DFT results

Within optB86b-vdW, the neutral Al vacancy (site 2 of 3) in NbRu$_{5}$NiAl$_{5}$ (space group I$\bar{4}$m2) (24-atom supercell, referenced to the pure elements) (remark: doubtful: it includes the strain energy of another functional's geometry) is found to have a formation energy of 3.85 eV.
BaAu$_{2}$SnS$_{4}$ (space group C222$_{1}$) was studied in HSE06, where its lattice constant a equals 6.656 Å, its lattice constant b equals 11.28 Å and its lattice constant c equals 11.28 Å.
Within r2SCAN, the (010) surface of PtGeTe (space group Pca21) (12.6 Å film) is found to have a surface energy of 0.58 J/m².
A Cs-for-K substitution in cubic Fr2KAlCl6 (space group #225) (site fraction 1/4) was studied in HSE06, where its theoretical widest gap near the Fermi level equals 5.962 eV and its theoretical gap between filled and empty levels equals 5.962 eV.
Zn substituting for Ga (site 2 of 2) in Sc3Ga2Al3N8 (space group P3m1) (1 in 6) was studied in LDA (remark: doubtful: the moment doesn't fit the electron count, so bands are partly filled on this k-mesh), where its net spin moment of the cell equals 0.730 μB and its largest spin moment on one atom equals 0.139 μB.
A neutral Ba vacancy (14-fold site) in Ba5Pt2In (space group Fmmm) (32-atom cell, from the pure elements) was studied in rev-vdW-DF2 (remark: doubtful: it includes the strain energy of another functional's geometry), where its formation energy equals 0.70 eV.
Within HSE06, a Na substitutional on Ba in Ba$_{2}$CaS$_{3}$ (space group P$\bar{3}$m1) (1 out of 8) (remark: doubtful: it includes the strain energy of another functional's geometry) is found to have a substitution energy of 4.38 eV.
Mo2SSeTe2 (space group C2/m) was studied in mBEEF (remark: doubtful: it includes the strain energy of another functional's geometry), where its formation energy equals -0.46 eV per atom.
A Sn substitutional on As in NaNiAsO$_{4}$ (space group R$\bar{3}$) (1 out of 6) was studied in BLYP, where its net spin moment of the cell equals 11 μB and its largest spin moment on one atom equals 1.560 μB.
Al substituting for Ga (5-fold site) in Ca2Ir4ZnGa3 (space group P-4m2) (16.7% Al) was studied in r2SCAN, where its density of states within about 0.4 eV of the Fermi level equals 0.346 states/eV per atom.
Within r2SCAN+D4, a neutral Al vacancy (site 1 of 3) in tetragonal Al2GaInP4 (space group P-4m2) (32-atom simulation cell, with respect to the elemental phases) is found to have a formation energy of 5.49 eV.
Within PBEsol, a (0001) slab of Au$_{7}$In$_{6}$Sb$_{2}$ (space group P$\bar{3}$m1) (d$_{slab}$ = 18.7 Å) is found to have a surface energy of 0.42 J/m².
CsRbAu2SSe (space group Pm) was studied in r2SCAN (remark: doubtful: two programs disagree under PBEsol), where its hole mass (harmonic mean over directions) equals 0.393 m_e.
Neutral interstitial Se in Hf$_{3}$Se$_{4}$Te$_{2}$ (space group C2/m) (27-atom supercell, referenced to the pure elements) was studied in r2SCAN+rVV10 (remark: doubtful: it includes the strain energy of another functional's geometry), where its formation energy equals 1.53 eV.
Within PBEsol, SrPb$_{3}$Ti$_{2}$O$_{8}$ (space group Amm2) is found to have a hole mass (harmonic mean over directions) of 0.420 m_e.
The neutral N vacancy (site 3 of 3) in Hf$_{3}$Zr$_{2}$C$_{2}$N$_{3}$ (space group I4mm) (supercell size: 50 atoms) was studied in HSE06, where its density of states within about 0.4 eV of the Fermi level equals 0.219 states/eV per atom.
Within HSE06, a (100) slab of WTaAs$_{3}$ (space group C2/m) (d$_{slab}$ = 5.5 Å) (remark: doubtful: it includes the strain energy of another functional's geometry) is found to have a surface energy of 0.71 J/m².
A N substitutional on S (site 2 of 2) in Al$_{2}$S$_{2}$ClBr (space group Cm) (1 out of 12) was studied in MACE-MPA-0+D3(BJ) (machine-learned potential), where its substitution energy equals 0.87 eV.
A (001) film of TiPtAu (film thickness ~8 Å, plane indexed on the ordered lattice, Cu replacing the outermost Au atoms) was studied in LDA, where its theoretical band gap equals 0.00 eV.
Pd15AuIn4 (space group P4/mmm) was studied in PBEsol, where its density of states within about 0.4 eV of the Fermi level equals 0.817 states/eV per atom.
Within r2SCAN, La$_{4}$Ni$_{4}$Ge$_{2}$AsP (space group Imm2) is found to have a mean distance from P to its 3 nearest neighbours of 2.317 Å.
TiNb$_{2}$Ru$_{4}$Al (space group R$\bar{3}$m) was studied in LDA, where its density of states within about 0.4 eV of the Fermi level equals 0.595 states/eV per atom.
Within PBEsol, CaLaAgSe3 (space group P21/m) is found to have a lowest optical phonon at the zone centre (negative if imaginary) of 38.83 cm⁻¹.
Within r2SCAN, a Cd substitutional on Mg in MgZrRhZn (space group F$\bar{4}$3m) (1 out of 8) is found to have a lattice constant a of 6.462 Å, a mean distance from the doped site to its 8 nearest neighbours of 2.840 Å and a change in volume per atom of 0.266 %.